zinc blende cadmium(II) telluride, As_Te, q = -1 by DFT (r2SCAN) (remark: such values missed their lab check, which had only other elements) → initial-state Cd 3d core-level binding-energy shift relative to the perfect crystal, averaged over 4 atoms 2.6 Å from the defect center -0.57 eV, initial-state Te 3d core-level binding-energy shift relative to the perfect crystal, averaged over 12 atoms 4.6 Å from the defect center -0.30 eV